a search for surface states (r2SCAN) run on ordered Ga0.5Al0.5N [Pna21, orthorhombic] (remark: may differ on a face or cut of like energy) finished: theoretical intrusion of empty surface bands into the bulk gap = 0.56 eV, theoretical energy by which filled surface states extend into the bandgap = 0.34 eV, theoretical part of the energy gap E_g taken up by surface states = 0.90 eV